First-principles data

With rev-vdW-DF2, we obtain for the reaction Al(CH3CH(CH2)CH3)3F* + RuF4* → Al(CH3CH(CH2)CH3)2F* + Ru(CH3CH(CH2)CH3)F4* on Al-terminated RuAl(100) (remark: the barrier may be too low, as DFT didn't follow the whole path) a Al-C distance in the transition state (breaking bond) of 2.33 Å, a C-Ru distance in the transition state (forming bond) of 2.40 Å, a magnitude of the transition state's imaginary frequency (rigid slab) of 455 cm-1, a net Bader charge on the adsorbate in the transition state of -3.40 e and a zero-point correction to the forward barrier of 0.01 eV.

Calculations on Al(CH3)2* dissociation into Al(CH3)* and CH3* on the Al/Ni-terminated NiAl(110) surface with rev-vdW-DF2 yield a Al-C distance in the transition state (breaking bond) of 3.01 Å, a magnitude of the transition state's imaginary frequency (rigid slab) of 72 cm-1, a net Bader charge on the adsorbate in the transition state of 0.22 e and a zero-point correction to the forward barrier of -0.01 eV.